DFT results

At the DFT (r2SCAN) level, NaRa2O6Br (Fm-3m) (-1.5% biaxial strain in the (001) plane) shows a frequency of the lowest Γ-point optical mode (negative values denote imaginary frequencies) of 93.08 1/cm.
According to DFT (r2SCAN), MnCo2Al4 (R-3m) (remark: not the ground state) has a frequency of the lowest Γ-point optical mode (negative values denote imaginary frequencies) of 150.1 1/cm.
At the PET-OMAD-S+D3(BJ) (machine-learned potential) level, CuAu-ordered copper gallium sulfide shows a frequency of the lowest Γ-point optical mode (negative values denote imaginary frequencies) of 79.98 1/cm.
According to DFT (r2SCAN), Pb6S5Se (C2/m) has a frequency of the lowest Γ-point optical mode (negative values denote imaginary frequencies) of 24.69 1/cm.
According to DFT (PBEsol), Al2B3P4Sb (R3m) has a frequency of the lowest Γ-point optical mode (negative values denote imaginary frequencies) of 72.74 1/cm.
According to DFT (PBEsol), Ti2W2N3 (I4/mmm) has a frequency of the lowest Γ-point optical mode (negative values denote imaginary frequencies) of 96.78 1/cm, a phonon resistivity ρph perpendicular to c at T = 300 K of 19.34 μΩ-cm, a ρph(300 K) along c of 16.06 μΩ-cm, an electron-phonon coupling constant λ of 0.536 and an electron MFP at 300 K of 5.587 nm.
At the HSE03 level, BaRh (P63/mmc) shows a frequency of the lowest Γ-point optical mode (negative values denote imaginary frequencies) of 35.70 1/cm.
According to DFT (r2SCAN), Sn7Se5Te2 (R-3m) has a frequency of the lowest Γ-point optical mode (negative values denote imaginary frequencies) of -55.34 1/cm.
At the DFT (PBEsol) level, MgY2SnN4 (I-42m) shows a frequency of the lowest Γ-point optical mode (negative values denote imaginary frequencies) of 159.2 1/cm, an average ε∞ of 6.436, a long-wavelength index of refraction (isotropic average) of 2.537 and a birefringence Δn (ne − no) of 0.018.
According to DFT (r2SCAN), ZnAlBO4 (I-4) (+0.8% biaxial strain in the (001) plane) has a frequency of the lowest Γ-point optical mode (negative values denote imaginary frequencies) of 181.5 1/cm, an average ε∞ of 2.977, a long-wavelength index of refraction (isotropic average) of 1.725 and a birefringence Δn (ne − no) of -0.010.
According to DFT (PBEsol), InGa3N3As (P3m1) has a frequency of the lowest Γ-point optical mode (negative values denote imaginary frequencies) of 54.13 1/cm.
According to DFT (PBEsol), Li2CuBi (F-43m) has a frequency of the lowest Γ-point optical mode (negative values denote imaginary frequencies) of 114.2 1/cm.